Simulation summary

binary-encounter-Bethe (BEB) theory on G0W0 levels//ωB97X-D3(BJ) predicts that gaseous ZnCl (name: zinc monochloride) (remark: not checked against measurements) has a 10 eV total electron ionisation (EI) cross-section of 0.119 Å², a 12 eV total electron ionisation (EI) cross-section of 0.493 Å², a 15 eV total electron ionisation (EI) cross-section of 1.58 Å², a 20 eV total electron ionisation (EI) cross-section of 3.13 Å², a 30 eV total electron ionisation (EI) cross-section of 5.16 Å² and a 50 eV total electron ionisation (EI) cross-section of 6.68 Å².

binary-encounter-Bethe (BEB) theory on G0W0 levels//ωB97X-D3(BJ) predicts that gaseous AlCl(OSiMe3) (name: chloro(trimethylsiloxo)aluminium) (remark: not checked against measurements) has a 10 eV total electron ionisation (EI) cross-section of 0.163 Å², a 12 eV total electron ionisation (EI) cross-section of 0.719 Å², a 15 eV total electron ionisation (EI) cross-section of 3.01 Å², a 20 eV total electron ionisation (EI) cross-section of 8.12 Å², a 30 eV total electron ionisation (EI) cross-section of 14.9 Å² and a 50 eV total electron ionisation (EI) cross-section of 20.0 Å².

binary-encounter-Bethe (BEB) theory on G0W0 levels//ωB97X-D3(BJ) gives gaseous SiMeI (name: iodo(methyl)silicon) (remark: not checked against measurements) a 10 eV total electron ionisation (EI) cross-section of 0.328 Å², a 12 eV total electron ionisation (EI) cross-section of 1.69 Å², a 15 eV total electron ionisation (EI) cross-section of 3.80 Å², a 20 eV total electron ionisation (EI) cross-section of 7.03 Å², a 30 eV total electron ionisation (EI) cross-section of 10.8 Å² and a 50 eV total electron ionisation (EI) cross-section of 12.8 Å².

binary-encounter-Bethe (BEB) theory on G0W0 levels//ωB97X-D3(BJ) gives gaseous ZnH(SMe) (name: hydrido(methanethiolato)zinc) (remark: not checked against measurements) a 10 eV total electron ionisation (EI) cross-section of 0.198 Å², a 12 eV total electron ionisation (EI) cross-section of 0.919 Å², a 15 eV total electron ionisation (EI) cross-section of 2.31 Å², a 20 eV total electron ionisation (EI) cross-section of 4.72 Å², a 30 eV total electron ionisation (EI) cross-section of 7.97 Å² and a 50 eV total electron ionisation (EI) cross-section of 10.4 Å².

binary-encounter-Bethe (BEB) theory on G0W0 levels//ωB97X-D3(BJ) gives gaseous SiBr(OMe)2 (name: bromodimethoxosilicon) (remark: not checked against measurements) a 10 eV total electron ionisation (EI) cross-section of 0.179 Å², a 12 eV total electron ionisation (EI) cross-section of 0.719 Å², a 15 eV total electron ionisation (EI) cross-section of 2.55 Å², a 20 eV total electron ionisation (EI) cross-section of 6.11 Å², a 30 eV total electron ionisation (EI) cross-section of 11.3 Å² and a 50 eV total electron ionisation (EI) cross-section of 15.6 Å².

binary-encounter-Bethe (BEB) theory on G0W0 levels//ωB97X-D3(BJ) predicts that gaseous SnMe3(SiCl3) (name: trimethyl(trichlorosilyl)tin) (remark: not checked against measurements) has a 10 eV total electron ionisation (EI) cross-section of 0.0444 Å², a 12 eV total electron ionisation (EI) cross-section of 0.849 Å², a 15 eV total electron ionisation (EI) cross-section of 3.95 Å², a 20 eV total electron ionisation (EI) cross-section of 10.8 Å², a 30 eV total electron ionisation (EI) cross-section of 19.7 Å² and a 50 eV total electron ionisation (EI) cross-section of 26.2 Å².

binary-encounter-Bethe (BEB) theory on G0W0 levels//ωB97X-D3(BJ) gives gaseous AlBr3(py) (name: tribromo(pyridine)aluminium) (remark: not checked against measurements) a 10 eV total electron ionisation (EI) cross-section of 0.0254 Å², a 12 eV total electron ionisation (EI) cross-section of 1.83 Å², a 15 eV total electron ionisation (EI) cross-section of 6.12 Å², a 20 eV total electron ionisation (EI) cross-section of 12.7 Å², a 30 eV total electron ionisation (EI) cross-section of 21.4 Å² and a 50 eV total electron ionisation (EI) cross-section of 27.7 Å².

binary-encounter-Bethe (BEB) theory on G0W0 levels//ωB97X-D3(BJ) gives gaseous Os(OH)2 (name: dihydroxoosmium) (remark: not checked against measurements; a ground state's spin is unsure) a 10 eV total electron ionisation (EI) cross-section of 0.423 Å², a 12 eV total electron ionisation (EI) cross-section of 1.21 Å², a 15 eV total electron ionisation (EI) cross-section of 2.60 Å², a 20 eV total electron ionisation (EI) cross-section of 4.86 Å², a 30 eV total electron ionisation (EI) cross-section of 7.83 Å² and a 50 eV total electron ionisation (EI) cross-section of 10.2 Å².

binary-encounter-Bethe (BEB) theory on G0W0 levels//ωB97X-D3(BJ) predicts that gaseous Al(SH)2 (name: bis(sulfanyl)aluminium) (remark: not checked against measurements) has a 10 eV total electron ionisation (EI) cross-section of 0.295 Å², a 12 eV total electron ionisation (EI) cross-section of 1.31 Å², a 15 eV total electron ionisation (EI) cross-section of 3.35 Å², a 20 eV total electron ionisation (EI) cross-section of 6.50 Å², a 30 eV total electron ionisation (EI) cross-section of 10.1 Å² and a 50 eV total electron ionisation (EI) cross-section of 12.1 Å².

binary-encounter-Bethe (BEB) theory on G0W0 levels//ωB97X-D3(BJ) gives gaseous OsS2 (name: osmium disulfide) (remark: not checked against measurements) a 10 eV total electron ionisation (EI) cross-section of 0.286 Å², a 12 eV total electron ionisation (EI) cross-section of 1.36 Å², a 15 eV total electron ionisation (EI) cross-section of 3.75 Å², a 20 eV total electron ionisation (EI) cross-section of 7.09 Å², a 30 eV total electron ionisation (EI) cross-section of 11.1 Å² and a 50 eV total electron ionisation (EI) cross-section of 13.7 Å².

binary-encounter-Bethe (BEB) theory on G0W0 levels//ωB97X-D3(BJ) gives gaseous Si2H5(NiPr2) (name: (diisopropylamino)disilane) (remark: not checked against measurements) a 10 eV total electron ionisation (EI) cross-section of 0.352 Å², a 12 eV total electron ionisation (EI) cross-section of 0.988 Å², a 15 eV total electron ionisation (EI) cross-section of 4.14 Å², a 20 eV total electron ionisation (EI) cross-section of 11.0 Å², a 30 eV total electron ionisation (EI) cross-section of 20.6 Å² and a 50 eV total electron ionisation (EI) cross-section of 27.7 Å².

binary-encounter-Bethe (BEB) theory on Hartree-Fock orbitals with an ωB97M-V threshold gives gaseous Co(EtCp)F (name: (ethylcyclopentadienyl)fluorocobalt) (remark: not checked against measurements; its ionization threshold is unsure) a 10 eV total electron ionisation (EI) cross-section of 0.310 Å², a 12 eV total electron ionisation (EI) cross-section of 0.955 Å², a 15 eV total electron ionisation (EI) cross-section of 2.12 Å², a 20 eV total electron ionisation (EI) cross-section of 5.60 Å², a 30 eV total electron ionisation (EI) cross-section of 11.3 Å² and a 50 eV total electron ionisation (EI) cross-section of 16.6 Å².

binary-encounter-Bethe (BEB) theory on Hartree-Fock orbitals with an ωB97M-V threshold predicts that gaseous Ti(MeCp)H3 (name: trihydrido(methylcyclopentadienyl)titanium) (remark: not checked against measurements) has a 10 eV total electron ionisation (EI) cross-section of 0.103 Å², a 12 eV total electron ionisation (EI) cross-section of 0.901 Å², a 15 eV total electron ionisation (EI) cross-section of 2.73 Å², a 20 eV total electron ionisation (EI) cross-section of 6.48 Å², a 30 eV total electron ionisation (EI) cross-section of 12.0 Å² and a 50 eV total electron ionisation (EI) cross-section of 16.5 Å².

binary-encounter-Bethe (BEB) theory on G0W0 levels//ωB97X-D3(BJ) predicts that gaseous SnBr2I (name: dibromoiodotin) (remark: not checked against measurements) has a 10 eV total electron ionisation (EI) cross-section of 0.129 Å², a 12 eV total electron ionisation (EI) cross-section of 1.52 Å², a 15 eV total electron ionisation (EI) cross-section of 5.10 Å², a 20 eV total electron ionisation (EI) cross-section of 9.91 Å², a 30 eV total electron ionisation (EI) cross-section of 15.3 Å² and a 50 eV total electron ionisation (EI) cross-section of 18.2 Å².

binary-encounter-Bethe (BEB) theory on G0W0 levels//ωB97X-D3(BJ) predicts that gaseous Te(OH)(OiPr) (name: hydroxo(isopropoxo)tellurium) (remark: not checked against measurements) has a 10 eV total electron ionisation (EI) cross-section of 0.520 Å², a 12 eV total electron ionisation (EI) cross-section of 1.25 Å², a 15 eV total electron ionisation (EI) cross-section of 3.08 Å², a 20 eV total electron ionisation (EI) cross-section of 6.90 Å², a 30 eV total electron ionisation (EI) cross-section of 12.3 Å² and a 50 eV total electron ionisation (EI) cross-section of 16.7 Å².

binary-encounter-Bethe (BEB) theory on Hartree-Fock orbitals with an ωB97M-V threshold gives gaseous SnOI2 (name: diiodooxotin) (remark: not checked against measurements) a 10 eV total electron ionisation (EI) cross-section of 0.0752 Å² and a 12 eV total electron ionisation (EI) cross-section of 0.801 Å².